DFT results

With r2SCAN+rVV10, we obtain for the reaction O-SiPh(OMe)2* + H2O → O-Si(OH)(OMe)2* + C6H6 (co-reactant's ligand exchange; following O-H* + SiPh(OMe)3 → O-SiPh(OMe)2* + MeOH; the grafted Si is bonded to one O of the surface) on α-cristobalite SiO₂(101) terminated by 4.9 non-geminal single silanol groups per nm² (1.63 nm² surface cell) a Bader charge of the reacting Si atom at the transition state of 3.26 e, a Bader charge of the reacting C atom at the transition state of -0.61 e, a Bader charge of the reacting O atom at the transition state of -1.31 e and a Bader charge of the reacting H atom at the transition state of 0.42 e. Calculations on the reaction [C6H5S]* + HfCl4 → Cl* + [C6H5S]HfCl3 at a full inhibitor layer of benzenethiol (bound by PhSH + NH2* → C6H5S* + NH3; 3.4 per nm²), less one molecule per cell, on amorphous Si3N4 with 4.3 NH2 and 4.3 NH per nm² (1.16 nm² cell) with r2SCAN+rVV10 (remark: an unconfirmed saddle; one patch of a glass that a learned potential made; the slab has a lower form) yield a Bader charge of the reacting Si atom at the transition state of 2.94 e, a Bader charge of the reacting S atom at the transition state of -0.47 e, a Bader charge of the reacting Hf atom at the transition state of 2.44 e and a Bader charge of the reacting Cl atom at the transition state of -0.69 e.